Simulation summary

Q: What does ωB97M-V/SMD//B3LYP-D4 give for the 2nd TS of Y-O scission in Y<sub>2</sub>O<sub>3</sub> wet etching (etchant HF, water solvent, cluster model YCl<sub>2</sub>(H<sub>2</sub>O)-OY(OH)<sub>2</sub>(H<sub>2</sub>O)) (3 further explicit waters, etchant at 1 mol/L, a path on which the metal first binds the new group; at this point: 2 H transfers)?
A: The bond order (Wiberg) of the Y–O linkage to the departing fragment is 0.24, the q<sub>IAO</sub>(central Y) is 1.26 e and the leaving-oxygen IAO charge is -0.68 e.

Q: What does transition-state theory on ωB97M-V//r2SCAN+rVV10 give for the reaction [C2H5O]* + Hf(NMe2)4 → NMe2* + [C2H5O]Hf(NMe2)3 (Hf(NMe2)4 = tetrakis(dimethylamido)hafnium) at a full inhibitor layer of ethanol (bound by EtOH + OH* → C2H5O* + H2O; 4.5 per nm²) on hydroxylated monoclinic ZrO2(-111), with 4.5 bridging OH per nm² (1.33 nm² cell, gas at 10 Pa) (remark: not checked against measurements; from a constrained structure, not a true saddle; other bonds change too; with estimated vibrations)?
A: The base-10 logarithm of the per-site net rate in s⁻¹ at 150 °C, assuming no competing reactions is -14.1, the base-10 logarithm of the per-site net rate in s⁻¹ at 250 °C, assuming no competing reactions is -12.9 and the base-10 logarithm of the per-site net rate in s⁻¹ at 350 °C, assuming no competing reactions is -12.2.

Task: estimate the scalar-relativistic CCSD(T) result for the isolated neutral Ru–Os diatomic system (collision treated classically, repulsive wall only, lowest state found, as a function of relative translational energy) (remark: not checked against measurements).
Answer: cross section for momentum transfer at an energy of 100 eV 4.79 Å²

Task: estimate the ωB97M-V//ωB97X-D3(BJ) result for the gas-phase dissociation AsH2(tBu)⁺ → AsH(tBu)⁺ (rearranged) + H (remark: not checked against measurements).
Answer: energy change on dissociation at 0 K 2.23 eV